Calculated properties

[DFT-LDA] AgAu2ClSe3Te in Cm, #8 (remark: doubtful: the gap is so narrow that the bands may be crossed or inverted): calculated band gap = 0.12 eV
[PBEsol on HSE06 bands + SOC] Mg3Se4Zn in P-43m, #215 (remark: doubtful): electron mobility at 300 K (mean over directions) = 357.2 cm²/(V s), hole mobility at 300 K (mean over directions) = 21.06 cm²/(V s)
[DFT (PBEsol)] BePb2SnTe4 in P2/m, #10: elastic Debye temperature = 192.2 K
[PET-OMAD-S (machine-learned potential)] AlN2Sc in R-3m, #166, -2.4% strain applied along the [11-20] axis: energy relative to the unstrained cell = 7.346 meV/atom, uniaxial stress, positive in tension = -10.61 GPa